Simulation summary

compound  case  theory  remark  Fermi level position above the GaAs VBM where the stable charge state changes between +1 and -1 [eV]
As vacancy complexed with 2 F near the Al<sub>2</sub>O<sub>3</sub>/As-terminated GaAs(001) heterointerface  0.7 Å into the GaAs from interface 1, the upper As-terminated (001) face of GaAs against Al2O3  HISS  one site in one model; includes a wider rearrangement of the stack; the defect moves or rebonds away from this site; the same calculation in HSE06 missed its lab check  1.13